{"compound": "GaNbO4", "space_group": "F-43m", "system": "uniaxial strain ε = +1.5% along [110]", "method": "N12", "static dielectric constant ε0": 4.3}